First-principles data

- alpha-arsenic: PET-OMat-S+D3(BJ) (machine-learned potential) frequency of the lowest Γ-point optical mode (negative values denote imaginary frequencies) 171.0 cm⁻¹